DFT results

With transition-state theory on optB88-vdW//r2SCAN+rVV10, we obtain for the reaction [C4H9O3P]H* + MoF6 → [C4H9O3P]MoF5* + HF at a full inhibitor layer of butylphosphonic acid (bound by BuPO3H2 + OH* → PC4H10O3* + H2O; 3.4 per nm²) on non-crystalline SiO2 with 4.1 surface OH groups per square nanometer (10 Pa gas pressure, 1.45 nm² cell) (remark: not checked against measurements; from a constrained structure, not a true saddle; one patch of a glass that a learned potential made; the products lie above the transition state; the slab has a lower form; the top may be a constrained point on the way into the layer; with estimated vibrations) an activation energy for reaction out of the adsorbed state from the Arrhenius equation at 400 °C of 0.94 eV, a base-10 logarithm of the unimolecular rate constant from the adsorbed state in s⁻¹ at 400 °C of 6.2 and a log10 of the reaction probability at 400 °C of -4.5.